{"compound": "unsupported ultrathin film of alpha-phase Al₂O₃ (corundum, R3̄c) consisting of 6 cation layers parallel to (112̄0)", "system": "indexed on a 4.8 × 4.8 × 13.0 Å cell, with 1 H2O taken up on each face per 36 Å² cell", "method": "one-shot HSE06 on r²SCAN+rVV10 orbitals and geometries", "remark": "not checked against measurements", "energy with respect to the bulk α phase (corundum, R3̄c) and gas-phase H₂O at 0 K [meV per cation]": 214.1}